DFT results

DFT-PBEsol run on tetragonal YNi4P2 (P42/mnm) finished: D(E) averaged from about 0.4 eV below to about 0.4 eV above E_F = 0.706 states/eV per atom
DFT-HSE06 run on Nb3In (Pm-3n), Au substituting for In, 6.25% Au finished: D(E) averaged from about 0.4 eV below to about 0.4 eV above E_F = 0.969 states/eV per atom
DFT-PBEsol run on AlB2-type YSi2, Li substituting for Si, substituted fraction x = 1/16 finished: D(E) averaged from about 0.4 eV below to about 0.4 eV above E_F = 0.455 states/eV per atom
optB88-vdW run on L12 TaIr3, Au substituting for Ir, substituted fraction x = 1/24 finished: D(E) averaged from about 0.4 eV below to about 0.4 eV above E_F = 0.389 states/eV per atom
DFT-HSE06 run on monoclinic PtPdSi (Pm), Ga substituting for Pt (site 1 of 3), substituted fraction x = 1/12 finished: D(E) averaged from about 0.4 eV below to about 0.4 eV above E_F = 0.118 states/eV per atom
optB88-vdW run on monoclinic Ti6O (C2/m), Pb substituting for Ti, substituted fraction x = 1/24 finished: D(E) averaged from about 0.4 eV below to about 0.4 eV above E_F = 1.001 states/eV per atom
DFT-PBEsol run on tetragonal Ru4FeAl5 (P4/mmm) finished: D(E) averaged from about 0.4 eV below to about 0.4 eV above E_F = 0.807 states/eV per atom, DOS spin polarization near E_F = -17.39 %, max. atomic spin moment m_s = 0.983 μ_B
r2SCAN+SOC run on orthorhombic Au14CuGe (Amm2), neutral Cu-on-Au antisite defect (site 2 of 7), cell size N_atoms = 32 finished: D(E) averaged from about 0.4 eV below to about 0.4 eV above E_F = 0.319 states/eV per atom
DFT-r2SCAN run on Ti2WAl (P4/mmm) finished: D(E) averaged from about 0.4 eV below to about 0.4 eV above E_F = 0.603 states/eV per atom
DFT-HSE06 run on orthorhombic Sr2Zn4Ga3Ge (C222) finished: D(E) averaged from about 0.4 eV below to about 0.4 eV above E_F = 0.304 states/eV per atom
DFT-PBEsol run on trigonal GaAl2N2P (P3m1), C substituting for N (site 1 of 4), 6.25% C-doped finished: D(E) averaged from about 0.4 eV below to about 0.4 eV above E_F = 0.065 states/eV per atom
DFT (LDA) run on rhombohedral Zr6NO (R32) finished: D(E) averaged from about 0.4 eV below to about 0.4 eV above E_F = 0.754 states/eV per atom
r2SCAN+rVV10 run on rhombohedral Mg2Fe3P (R-3m) (remark: not the ground state) finished: D(E) averaged from about 0.4 eV below to about 0.4 eV above E_F = 0.633 states/eV per atom, DOS spin polarization near E_F = -39.30 %, max. atomic spin moment m_s = 2.250 μ_B
r2SCAN+SOC run on hexagonal ScGaAl (P-6m2), Hf substituting for Sc, substituted fraction x = 1/12 finished: D(E) averaged from about 0.4 eV below to about 0.4 eV above E_F = 0.336 states/eV per atom
DFT-PBEsol run on cubic CuNiP (F-43m), Co substituting for Ni, substituted fraction x = 1/8 finished: D(E) averaged from about 0.4 eV below to about 0.4 eV above E_F = 0.601 states/eV per atom
DFT-r2SCAN run on orthorhombic ordered SrNi2Mg0.5Zn2.5 (Cmmm) finished: D(E) averaged from about 0.4 eV below to about 0.4 eV above E_F = 0.484 states/eV per atom, modulus of rigidity (Hill average) = 37.61 GPa, polycrystalline Young's modulus (Hill) = 97.68 GPa, energy of mixing ΔE_mix (reference states: SrNi2Zn3 and SrNi2Mg3, both in space group P6/mmm) = -1.793 meV per atom, Poisson's ratio (Voigt–Reuss–Hill average) = 0.299, speed of sound (longitudinal, polycrystalline) = 4.593 km/s